First-principles data

Calculations on RhNi<sub>6</sub>Cu<sub>5</sub> (Immm) with r2SCAN yield a DOS near E<sub>F</sub> (about ±0.4 eV) of 1.002 states/eV per atom, a spin polarization ratio near the Fermi energy of -50.63 % and a maximum local spin moment of 0.622 μ_B.